First-principles data

Ti3V3CN5 (P3m1); MACE-MPA-0 (machine-learned potential); lowest zone-centre optic mode frequency (negative when imaginary) 93.15 cm⁻¹
MnGe4Te5 (I4, #79); GGA-PBEsol (remark: not the ground state); lowest zone-centre optic mode frequency (negative when imaginary) 36.31 cm⁻¹
UBC (Cmcm, #63), +2.4% biaxial strain in the (001) plane, other dimensions held; PET-OMat-S (machine-learned potential); lowest zone-centre optic mode frequency (negative when imaginary) 113.3 cm⁻¹
Sc3InAlN5 (R3m, #160); GGA-PBEsol; lowest zone-centre optic mode frequency (negative when imaginary) 102.3 cm⁻¹
Ti2Co6B (Fm-3m, #225); MACE-MPA-0 (machine-learned potential); lowest zone-centre optic mode frequency (negative when imaginary) 108.1 cm⁻¹
wurtzite ZnS (P63mc), +3% biaxial strain in the (11-20) plane; CHGNet 0.3.0 (machine-learned potential); lowest zone-centre optic mode frequency (negative when imaginary) 74.14 cm⁻¹
Ga4AlPN6 (R3, #146); PET-OMat-S+D3(BJ) (machine-learned potential); lowest zone-centre optic mode frequency (negative when imaginary) 112.0 cm⁻¹
Pd2CuSn (P4/mmm), at 6 GPa; HSE; lowest zone-centre optic mode frequency (negative when imaginary) 113.4 cm⁻¹
CdHgZn2S4 (I-42m, #121); PET-MAD-S 1.6 (machine-learned potential); lowest zone-centre optic mode frequency (negative when imaginary) 44.33 cm⁻¹
Pd6Se (R-3m, #166); PET-OMat-S (machine-learned potential); lowest zone-centre optic mode frequency (negative when imaginary) 33.69 cm⁻¹
MnNbO3 (R-3, #148); PET-OMat-S (machine-learned potential); lowest zone-centre optic mode frequency (negative when imaginary) -222.4 cm⁻¹
WMoS3Se, sheet; GFN1-xTB (tight binding); lowest zone-centre optic mode frequency (negative when imaginary) 104.4 cm⁻¹